Computed values

r2SCAN molecular dynamics run on uncovered rutile GeO2(110) surface, recoil ejection of Ge from the surface, Ge atom 1.48 Å below the topmost atom, with 5 Ge-O bonds to the surface, 15.68 eV recoil along the outward surface normal, 1.07 nm² cell, 0 K, single trajectory finished: magnetisation integrated within the Ge's atomic spheres at t = 8.43 fs = 0.00 Bohr magnetons, magnetisation integrated within the Ge's atomic spheres at t = 17.68 fs = 0.35 Bohr magnetons, magnetisation integrated within the Ge's atomic spheres at t = 25.95 fs = 0.01 Bohr magnetons, magnetisation integrated within the Ge's atomic spheres at t = 36.53 fs = 0.01 Bohr magnetons, magnetisation integrated within the Ge's atomic spheres at t = 48.42 fs = 0.02 Bohr magnetons, magnetisation integrated within the Ge's atomic spheres at t = 60.22 fs = 0.13 Bohr magnetons